| Compound | Symmetry | Functional | net magnetization [μ_B/atom] |
|---|---|---|---|
| Si2OF6 | R-3 | r²SCAN | 0.00 |